| formula | system | theory | remark | result |
|---|---|---|---|---|
| SrH2S2 | sheet, two layers, turned 180°, H over S | rVV10 | - | calculated smallest direct gap 3.551 eV |
| SiP | 2D sheet, parallel-stacked bilayer, P on top of P | LDA | - | calculated smallest direct gap 1.856 eV |
| Po3Bi2 | 2D sheet, 2L, θ = 180°, Po atop Po | rev-vdW-DF2 | doubtful: the gap is so narrow that the bands may be crossed or inverted | calculated smallest direct gap 0.456 eV |
| Sb2SSe2 | sheet, two layers, parallel, Se over Se | r2SCAN+D4 | - | calculated smallest direct gap 0.732 eV |
| PbAt2 | 2D sheet, 2L, θ = 180°, At atop At | HISS+SOC | - | calculated smallest direct gap 1.361 eV |
| Sc2Se3 | 2D sheet, parallel-stacked bilayer, Se on top of Se | N12-SX | - | calculated smallest direct gap 2.814 eV |
| BSe | 2D sheet, bilayer, one layer rotated by 180°, Se directly above B | r2SCAN+D3(BJ) | - | calculated smallest direct gap 3.280 eV |
| GaSe | 2D sheet, parallel-stacked bilayer, Se on top of Se | HSE06+D3 | - | calculated smallest direct gap 2.529 eV; binding energy of the two layers 0.137 J/m² |
| LaFI2 | 2D sheet, bilayer, one layer rotated by 180°, I directly above F | vdW-DF-cx | - | calculated smallest direct gap 2.627 eV |
| Ca2In2S5 | sheet, two layers, parallel, S over S | r2SCAN+D3(BJ) | - | calculated smallest direct gap 1.264 eV |
| SnHgSe2 | sheet | r2SCAN+D3(BJ) | - | calculated smallest direct gap 0.532 eV |
| ordered GaTe0.5Se0.5 | 2D sheet, bilayer, one layer rotated by 180°, Se directly above Te | HSEsol | - | calculated smallest direct gap 1.671 eV |
| Po2Bi2S | sheet, two layers, parallel, Po over Bi | HSE12 | - | calculated smallest direct gap 1.079 eV |
| Sb2S2Te | 2D sheet, parallel-stacked bilayer, S on top of Te | LDA | - | calculated smallest direct gap 1.029 eV |
| Mg2Ga2S5 | 2D sheet, parallel-stacked bilayer, S on top of S | HSE06+D3 | - | calculated smallest direct gap 2.488 eV; binding energy of the two layers 0.146 J/m² |
| LuOBr | 2D sheet, bilayer, one layer rotated by 180°, Br directly above O | LDA | - | calculated smallest direct gap 3.774 eV |